DFT results

In-Zn-O in the amorphous phase (In:Zn at. ratio 2:1), O atom (bonded to 4 In; 2.84 Å from the defect) at an O vacancy (charge +2; the missing O was bonded to 3 In and 1 Zn; nearest metals In at 2.3 Å, In at 2.5 Å, In at 2.6 Å, In at 2.8 Å and Zn at 2.9 Å)
functional: HSE06 on r2SCAN geometries
remark: such values missed their lab check; a learned potential made the glass; includes a lasting rearrangement of the glass
quadrupole coupling C_Q of ¹⁷O: -2.17 MHz

amorphous phase of In-Ga-Zn-O with 10:1:1 cation stoichiometry, In atom (bonded to 5 O at 2.05 to 2.22 Å), undefected host, quenched structure no. 5
functional: HSE06 on r2SCAN geometries
remark: such values missed their lab check, which had only other elements; a learned potential made the glass
quadrupole coupling C_Q of ¹¹⁵In: 145 MHz

interstitial hydrogen close to the interface of a-Al2O3 on 1L WSe2, at a depth of 0.4 Å inside the single-layer WSe2 measured from interface 2, with 1 O bond(s) in the +1 charge state and 2 Al bond(s) in the -1 charge state
functional: HSE06+D3(BJ)
remark: one site in one model; this method missed its lab check
isotropic W-183 hyperfine coupling of the atom with the most spin (charge state 0): 30.6 MHz

H-covered Ge(110) with one adatom bound to each topmost Ge, etch step (*Ge)(*GeH)2Ge• + CCl4(g) → (*Ge)(*GeH)2GeCl + CCl3(g) (the dangling bond taking Cl from CCl4), 1.36 nm² surface cell
functional: r2SCAN+rVV10
remark: not checked against measurements
adsorption energy before reaction (negative if bound): -0.34 eV
reaction energy (from the separated reactants to the separated products): -1.00 eV
reaction energy (from the separated reactants to the adsorbed products, before desorption): -1.27 eV
desorption energy of the gaseous product: 0.26 eV

adsorbate-free β-Ga2O3(010), surface O atom (bonded to 4 Ga; 1.6 Å below the adsorbate-free surface's top heavy atom) beside intact adsorbed MoF6, surface concentration Γ = 0.73 nm⁻²
functional: HSE06 ΔSCF on r2SCAN+rVV10 geometries
remark: its lab check passed, but had no case like this; the surface is metastable, as it has a lower form; partly dissociated, with a bond stretched by over 18%; at best metastable, as a reacted form is lower; a bond of the surface opens
core-level O 1s binding energy (from the vacuum level of the adsorbate-free surface, calibrated to one measured line): 536.73 eV
core-level O 1s binding-energy shift (relative to the substrate's own line): 0.44 eV

amorphous phase of In-Ga-Zn-O with 5:1:6 cation stoichiometry, In atom (with a share of the trapped electrons; neighbours O at 2.05, 2.18 and 2.18 Å; nearest metal In at 2.89 Å; 1.56 Å from the defect) at an O vacancy (charge 0; the missing O was bonded to 2 In and 2 Zn; nearest metals In at 1.6 Å, In at 1.9 Å, Zn at 2.3 Å, Zn at 2.7 Å and Zn at 2.9 Å)
functional: DFT-r2SCAN
remark: a learned potential made the glass
gain of s electrons in the atom's sphere (relative to the same atom without the defect): 0.14

S-doped GaAlAs2 (P-4m2, 3.12% of As sites substituted, 6.8×10²⁰ cm⁻³), ordered alloy, periodic dopants in charge state q = 0, undoped lattice parameters from r2SCAN, w/o SOC
functional: HSE06 on r2SCAN geometries
remark: this method missed its lab check
calculated change in the band gap (undoped host with as many electrons in jellium): -0.018 eV

Si(001)-(2×1) surface terminated with hydrogen except at the reaction site, band of the antisymmetric Ge-H stretch of GeH3 bonded to Si (2 modes per cell) at the reacting site after the step Ge2H6(g) → GeH3* + GeH3* (at the two atoms of one dimer (bare Si and bare Sn)), cell area 2.4 nm²
functional: r2SCAN+rVV10
remark: the product may have lower forms
mean length of the stretching bonds: 1.531 Å
Cartesian force constant between the bond's two atoms (along the bond): 15.6 eV/Å²

non-crystalline LaAlO3, one He atom
functional: rev-vdW-DF2 on r2SCAN+rVV10 geometries
remark: not checked against measurements; a learned potential made the glass; in some cells a lower site may be missing
solution energy at the lowest site (from the free gas, negative if bound, median over 5 cells): 0.22 eV

reaction Mo(PhEt)2* + O* → Mo(cyclo[C(CHCH3)CHCHCHCHCH])(PhEt)* + OH* on Mo(321) precovered with 7.8 O per nm², 1.67 nm² cell, PhEt: ethylbenzene
functional: harmonic transition-state theory on optB88-vdW//rev-vdW-DF2
remark: the same calculation in rev-vdW-DF2 missed its lab check on clean surfaces' barriers; a pose with a barely broken bond is lower; an adsorbate's ring lies on the surface, and has nearly left its metal; an adsorbed state may be short-lived; the layer rearranges into a higher form than its reference, and a lower one may exist; the barrier may be far too high, as the path may not begin at the reactant's lowest pose; only an estimate, as no saddle converged; may be too fast, as any rise to the separated fragments isn't counted
log10 of the forward rate constant in s⁻¹ (200 °C, per site at unit coverages): -5.7
log10 of the forward rate constant in s⁻¹ (300 °C, per site at unit coverages): -2.5
log10 of the forward rate constant in s⁻¹ (400 °C, per site at unit coverages): -0.2

C2H4 adsorbed on fluorinated bixbyite Y2O3(111), with 3.1 bridging F per nm², coverage 0.52 per nm², intact
functional: ωB97M-V//r2SCAN+rVV10
remark: not checked against measurements
adsorption energy (negative if bound): -0.58 eV

hydroxylated α-cristobalite SiO2(101) (single silanols, 4.9 OH/nm²), band of the Si-C stretch of CH2 bonded to C and Si (mixed with the symmetric Si-O stretch of O bonded to two Si; skeletal bend at Si bonded to C, two Cl and O; one mode per cell) at the reacting site after the step O-H* + Si(nPr)Cl3 → O-Si(nPr)Cl2* + HCl, cell area 1.6 nm²
functional: DFT-PBEsol
remark: the product may have lower forms
mean length of the stretching bonds: 1.846 Å

reaction Ni(iPr-dad)* → Ni(CH3CH(CH3)NCHCHNC(CH3)CH3)* + H* on Al-terminated Ni2Al3(10-11), iPr-dad: 1,4-diisopropyl-1,4-diazabutadiene
functional: optB88-vdW//rev-vdW-DF2
remark: the same calculation in rev-vdW-DF2 missed its lab check
activation barrier from the adsorbed reactant: 0.89 eV

a shorted capacitor of tetragonal (P4mm) BaTiO3 (001) on SrO-ended SrRuO3(001) and under Ag(001), 17 cation planes thick, ending in TiO2, cubic perovskite SrRuO3 and fcc Ag strained to fit the film, abrupt single-domain model, polarized away from the top interface, reached by spontaneous reversal from the opposite polarity
functional: HSE06 band edges on the r2SCAN+rVV10 line-up
remark: this method missed its lab check; sensitive to spin; carriers spilled into the film in r2SCAN+rVV10, so barriers and fields reflect a pinned band edge, not the interface
electron barrier (interface that the polarization points away from): 0.37 eV
electron barrier (interface that the polarization points toward): 0.53 eV
hole barrier (interface that the polarization points away from): 2.97 eV
hole barrier (interface that the polarization points toward): 2.80 eV

gas-phase protonolysis TS for Mo(NH2)2Cl3 + NH3 → Mo(NH2)3Cl2 + HCl, doublet pathway
functional: ωB97X-D3(BJ)
H-Cl distance (forming bond): 1.50 Å
H-Cl Mayer bond order (forming bond): 0.62

MoP (molybdenum phosphide) (P-6m2), La on the Mo site, Δμ_i ≤ 0 and vacancy E_f ≥ 0 as the only bounds on the rich limits, no limits from other compounds
functional: PBEsol on r2SCAN geometries
remark: not checked against measurements
solution energy (Mo-rich, La from bulk La): 2.86 eV
solution energy (P-rich, La from bulk La): 1.34 eV

F⁻ attack on SiH(SiH3)(OH)–H (molecular model of silicon) in water with rupture of the Si–H bond, extra explicit waters: 3, etchant: 1 M, mechanism: associative
functional: ωB97M-V/SMD//B3LYP-D4
remark: this method missed its lab check
electronic energy of the reactant complex relative to the separated reactants: -44.2 kJ/mol
electronic energy of the intermediate relative to the separated reactants (adduct): -42.0 kJ/mol
electronic energy of the second transition state relative to the separated reactants (Si-H breaks and 2 H transfers): 24.5 kJ/mol
electronic energy of the product complex relative to the separated reactants: -84.3 kJ/mol

reaction HfCl4(g) + 3/2 (CH3)3CNH2(g) → HfN(s) + CH3C(CH2)CH3(g) + 1/2 CH3C(CH3)NH(g) + 1/4 C2H4(g) + 4 HCl(g)
functional: r2SCAN+rVV10//rev-vdW-DF2
remark: this method missed its lab check, putting depositions too far uphill
electronic reaction energy: 4.63 eV
reaction free energy with each gas at 1 bar (200 °C): 1.98 eV
reaction free energy with each gas at 1 bar (300 °C): 1.54 eV
reaction free energy with each gas at 1 bar (400 °C): 1.09 eV

monoclinic HfO2 (P2_1/c), complex of Al on the Hf site and W on the Hf site, charge -1, spin 1, about C1 symmetry, nucleus: Al with 6 O at 1.85 to 2.12 Å, part of the defect, 3.35 Å from the atom with the most spin
functional: DFT-HSE06
remark: the isotropic part lacks core polarization
isotropic ²⁷Al hyperfine coupling a: 18.5 MHz
axial ²⁷Al hyperfine coupling b (A∥ = a + 2b): 0.92 MHz

hydroxylated α-Al2O3(0001), with 15.3 bridging OH per nm², reaction O-Si(OEt)3* + H2O → O-Si(OH)(OEt)2* + EtOH (co-reactant's ligand exchange; following O-H* + Si(OEt)4 → O-Si(OEt)3* + EtOH; the grafted Si is bonded to one O of the surface), 1.37 nm² cell
functional: transition-state theory on rev-vdW-DF2//r2SCAN+rVV10
remark: r2SCAN+rVV10 missed its lab check on barriers
log10 of the rate constant of crossing the barrier in s⁻¹ (from the adsorbed state, 300 °C): -2.3
log10 of the rate constant of crossing the barrier in s⁻¹ (from the adsorbed state, 400 °C): -0.4

sphalerite-type CdTe, complex of In on the Cd site and a Te monovacancy, charge -1, atom: In with 3 Te at 3.10 to 3.16 Å and 2 Cd at 3.66 Å, part of the defect
functional: r2SCAN ΔSCF
remark: such values missed their lab check, which had only other elements
core-level In 3d binding-energy shift (relative to In on Cd's site at charge +1): -1.49 eV
initial-state part of the In 3d shift (relative to In on Cd's site at charge +1): -1.67 eV
final-state (screening) part of the In 3d shift (relative to In on Cd's site at charge +1): 0.18 eV

Pt2Si (platinum silicide) (I4/mmm), under (011)[11-1] shear, all other stress components relaxed
functional: DFT-r2SCAN
stiffness of the softest long-wavelength acoustic wave (at 5.2% shear strain): 5.8 GPa

single Mg atom adsorbed on Pt(111), adsorption only, no surface reaction
functional: RPBE
remark: the same calculation in r2SCAN+rVV10 missed its lab check
binding energy against the free atom (positive if bound): 2.66 eV

rutile SnO2 (P4_2/mnm), Cr on the Sn site, charge state +2, spin S = 1, roughly C2v local symmetry
functional: r2SCAN on HSE06 geometries
net spin on all the Cr atoms: 1.14 electrons
net spin on all the O atoms: 0.84 electrons
net spin on all the Sn atoms: 0.02 electrons

Ga-Zn-O in the amorphous phase (Ga:Zn at. ratio 1:2), O atom (bonded to 1 Ga and 2 Zn; 3.68 Å from the defect) at an O vacancy (charge 0; the missing O was bonded to 1 Ga and 3 Zn; nearest metals Zn at 1.4 Å, Ga at 1.7 Å, Zn at 2.5 Å, Zn at 2.7 Å and Zn at 2.8 Å)
functional: LAK on r2SCAN geometries
remark: such values missed their lab check; a learned potential made the glass
quadrupole coupling C_Q of ¹⁷O: 4.39 MHz

initially clean W(110) with 7.1 H atoms added per nm², recoil ejection of WH from the surface, 11.43 eV outward recoil normal to the surface applied to all of WH including shared ligands, one trajectory, 10 W-W, 2 W-H, 2 H-W bonds to the surface, W 1.07 Å below the highest atom, A = 0.85 nm², T = 0 K
functional: r2SCAN molecular dynamics
gain in potential energy (at 167.08 fs): 9.87 eV
gain in potential energy (at 215.22 fs): 9.93 eV
gain in potential energy (at 267.94 fs): 10.06 eV

bare β-Si3N4(0001), surface Si atom (bonded to 3 N, and to Cl of the adsorbate; 0.3 Å below the adsorbate-free surface's top heavy atom) beside intact adsorbed Cl2, coverage 0.67 per nm²
functional: r2SCAN on r2SCAN+rVV10 geometries
remark: the surface is metastable, as it has a lower form; at best metastable, as a reacted form is lower
Bader charge of Si (ground state): 2.97 e
Bader charge of Si (with the core hole, counting its charge): 2.75 e

gas-phase insertion pathway from GeH4 + SiF2 to GeH3SiHF2
functional: ωB97M-V//ωB97X-D3(BJ)
Eckart tunneling factor at the highest transition state (100 °C): 1.3
Eckart tunneling factor at the highest transition state (200 °C): 1.2
Eckart tunneling factor at the highest transition state (300 °C): 1.1
Eckart tunneling factor at the highest transition state (400 °C): 1.1

initially bare rutile GeO2(110), after replacing 3.7 O per nm² by 2 F each, reaction O(surface) + F2(g) → 2 F(surface) + 1/2 O2(g), 1.07 nm² cell
functional: HSE06//r2SCAN+rVV10
remark: not checked against measurements; sensitive to the slab's thickness
mean reaction energy (from zero up to this coverage): -4.35 eV

amorphous Ga-Zn oxide (Ga:Zn = 2:1), Zn atom (bonded to 4 O; to 5 O without the defect; 3.17 Å from the defect) at interstitial H (charge +1; as a hydroxyl; nearest metals Zn at 2.4 Å, Ga at 2.4 Å, Ga at 2.5 Å, Zn at 2.6 Å and Ga at 2.7 Å)
functional: LAK on r2SCAN geometries
remark: such values missed their lab check; a learned potential made the glass
quadrupole coupling C_Q of ⁶⁷Zn: 20.8 MHz

amorphous In-Ga-Zn oxide (In:Ga:Zn = 1:3:2), O atom (bonded to 1 In and 2 Zn; 3.06 Å from the defect) at an O vacancy holding one H (charge +1; as H on metal; the missing O was bonded to 2 In, 1 Ga and 1 Zn; nearest metals In at 2.0 Å, Zn at 2.1 Å, In at 2.4 Å, Ga at 3.0 Å and Ga at 3.3 Å)
functional: HSE06 on r2SCAN geometries
remark: such values missed their lab check; a learned potential made the glass
quadrupole coupling C_Q of ¹⁷O: 6.15 MHz

[Pd(C2HO4)(H2O)3]+ in water, square planar, singlet, ligand bound by 1 carboxyl O, protonated at carboxyl O; ligand, in any protonation state: oxalate
functional: ωB97M-V/SMD//B3LYP-D4 with no outer waters
HOMO energy: -10.679 eV
LUMO energy (may be a diffuse state): -0.877 eV
continuum solvation energy: -398.2 kJ/mol
dipole moment (about the center of mass): 19.69 D